We ran r²SCAN+rVV10 on tetragonal La2CoSb3 (#129) (remark: the magnetic order is undecided) and found that its site magnetic moment (max.) is 1.40 μ_B, its magnetic polarization J is 0.07 T, its absolute spin polarisation at the Fermi level is 14 % and its E(lowest non-FM order) − E(FM) is 0.0 meV per magnetic atom.
We ran HSE06 hybrid DFT on monoclinic iron sesquioxide (#12) and found that its site magnetic moment (max.) is 4.00 μ_B, its magnetic polarization J is 0.54 T and its E(lowest non-FM order) − E(FM) is -263 meV per magnetic atom. Experiment gives Fe2O3 (maghemite) a saturation magnetisation of 0.52 T. Experiment gives Fe2O3 (α, corundum, R-3c) an ordered moment of 5 μB (for Fe, approximate, neutron diffraction).
When tetragonal BaFeSn (#129) is calculated with r2SCAN meta-GGA, the site magnetic moment (max.) is 3.11 μ_B, the magnetic polarization J is 0.00 T, the absolute spin polarisation at the Fermi level is 0.00 % and the E(lowest non-FM order) − E(FM) is -172 meV per magnetic atom.
When tetragonal MgCr2Si2 (#139) is calculated with r2SCAN meta-GGA, the site magnetic moment (max.) is 2.74 μ_B, the magnetic polarization J is 0.00 T, the absolute spin polarisation at the Fermi level is 0.00 % and the E(lowest non-FM order) − E(FM) is -194 meV per magnetic atom.
When cubic LiSr8Ti4Os3O24 (#221) is calculated with r²SCAN+U (remark: the magnetic order is undecided), the site magnetic moment (max.) is 1.18 μ_B, the magnetic polarization J is 0.07 T, the absolute spin polarisation at the Fermi level is 29 % and the E(lowest non-FM order) − E(FM) is -66 meV per magnetic atom.
We ran r²SCAN+rVV10 on orthorhombic BiZn2Mn2GaTe4 (#44) and found that its site magnetic moment (max.) is 4.33 μ_B, its magnetic polarization J is 0.00 T and its E(lowest non-FM order) − E(FM) is -65 meV per magnetic atom.
When monoclinic Na2SnRuO6 (#14) is calculated with r2SCAN meta-GGA, the site magnetic moment (max.) is 1.09 μ_B, the magnetic polarization J is 0.21 T and the E(lowest non-FM order) − E(FM) is 34 meV per magnetic atom.
When cubic HfMo2O5 (#223) is calculated with r2SCAN meta-GGA (remark: the magnetic order is undecided), the site magnetic moment (max.) is 0.31 μ_B, the magnetic polarization J is 0.14 T, the absolute spin polarisation at the Fermi level is 60 % and the E(lowest non-FM order) − E(FM) is 0.0 meV per magnetic atom.
When tetragonal FeRhAl2 (#123) is calculated with r2SCAN meta-GGA, the site magnetic moment (max.) is 2.14 μ_B and the E(lowest non-FM order) − E(FM) is -25 meV per magnetic atom.
We ran r2SCAN meta-GGA on hexagonal CsVF3 (#194) and found that its site magnetic moment (max.) is 2.16 μ_B, its magnetic polarization J is 0.00 T and its E(lowest non-FM order) − E(FM) is -164 meV per magnetic atom.
When hexagonal Y4Mn3Co3Al2 (#187) is calculated with r2SCAN meta-GGA, the site magnetic moment (max.) is 3.63 μ_B, the magnetic polarization J is 0.03 T, the absolute spin polarisation at the Fermi level is 14 % and the E(lowest non-FM order) − E(FM) is -100 meV per magnetic atom.
We ran r2SCAN meta-GGA on monoclinic Y4Co5Ru (#5) and found that its site magnetic moment (max.) is 1.77 μ_B, its magnetic polarization J is 0.00 T, its absolute spin polarisation at the Fermi level is 0.00 % and its E(lowest non-FM order) − E(FM) is -18 meV per magnetic atom.
We ran r2SCAN meta-GGA on TaMoO (C2) (remark: the magnetic order is undecided) and found that its site magnetic moment (max.) is 0.34 μ_B, its magnetic polarization J is 0.01 T, its absolute spin polarisation at the Fermi level is 6 % and its E(lowest non-FM order) − E(FM) is 0.0 meV per magnetic atom.
We ran HSE06 hybrid DFT on monoclinic MgNi4MnO7 (#12) (remark: the magnetic order is undecided) and found that its site magnetic moment (max.) is 2.69 μ_B, its magnetic polarization J is 0.28 T and its E(lowest non-FM order) − E(FM) is -69.1 meV per magnetic atom.
When orthorhombic MgVO2 (#59) is calculated with r²SCAN+U, the site magnetic moment (max.) is 2.18 μ_B, the magnetic polarization J is 0.00 T and the E(lowest non-FM order) − E(FM) is -247 meV per magnetic atom.
We ran r2SCAN meta-GGA on Sr2CuNiCoFeN4 (P2) and found that its site magnetic moment (max.) is 2.99 μ_B, its magnetic polarization J is 0.09 T, its absolute spin polarisation at the Fermi level is 73 % and its E(lowest non-FM order) − E(FM) is -167 meV per magnetic atom.